{"formula": "CoCuSi4", "sg": "R-3m, No. 166", "case": "(11-20) face, 5.8 Å film", "xc": "PET-OMat-S (machine-learned potential)", "surface energy per unit area [J m⁻²]": 1.2}
{"formula": "Bi3SbSe6", "case": "sheet", "xc": "PBE", "calculated largest energy gap near the Fermi level [eV]": 0.755, "calculated gap between the highest occupied and lowest unoccupied levels [eV]": 0.755}
{"formula": "Ge2Hf3", "sg": "P4/mbm, No. 127", "case": "(100) face, 3.5 Å film", "xc": "PBE", "remark": "doubtful: it includes the strain energy of another functional's geometry", "surface energy per unit area [J m⁻²]": 2.2}
{"formula": "ordered Sc0.8In0.2N", "sg": "R-3m, No. 166", "case": "neutral antisite In on the Sc sublattice (site 2 of 2), 30-atom cell, from the pure elements", "xc": "vdW-DF-C09", "remark": "doubtful: it includes the strain energy of another functional's geometry", "ΔEf [eV]": 5.0}